DFT results

With r2SCAN+rVV10, we obtain for the (0001) surface of K2Mg(CO3)2 [R-3m] (atoms: as cut) an E_vac − E_VBM (semilocal DFT) of 3.38 eV and a χ (semilocal DFT) of -1.48 eV.

Calculations on the (110) face of sinoite (N2OSi2) (atoms: as cut) with r2SCAN yield an E_vac − E_VBM (semilocal DFT) of 6.44 eV and a χ (semilocal DFT) of 0.86 eV.

Calculations on an AlCuSTe(101) slab [I2_12_12_1, orthorhombic] with r2SCAN+rVV10 (remark: from the mean of two faces 0.6 eV apart) yield an E_vac − E_VBM (semilocal DFT) of 5.32 eV and a χ (semilocal DFT) of 4.17 eV.

Calculations on a corundum-type In2O3(11-20) slab with r2SCAN+rVV10 yield an E_vac − E_VBM (semilocal DFT) of 7.86 eV and a χ (semilocal DFT) of 6.04 eV. Experiment gives In2O3 (Ia-3) an ionisation energy of 8.15 eV and an electron affinity of 4.5 eV.

With r2SCAN, we obtain for an O7P2Sr2(001) slab [P-1, triclinic] (against: GaN) (remark: from the mean of two faces 0.4 eV apart) an E_vac − E_VBM (semilocal DFT) of 6.24 eV and a χ (semilocal DFT) of 0.32 eV.

Calculations on the (100) surface of HgZn2Te3 [Imm2] with r2SCAN+rVV10 yield an E_vac − E_VBM (semilocal DFT) of 5.17 eV and a χ (semilocal DFT) of 4.14 eV.

With r2SCAN, we obtain for the (211) surface of Cd2Sb2O7 [Fd-3m] (atoms: as cut) an E_vac − E_VBM (semilocal DFT) of 5.78 eV and a χ (semilocal DFT) of 4.46 eV.

Calculations on a Cu3SeTe3V(11-20) slab [R3m, rhombohedral] (against: InP) with r2SCAN+rVV10 yield an E_vac − E_VBM (semilocal DFT) of 4.37 eV and a χ (semilocal DFT) of 3.74 eV.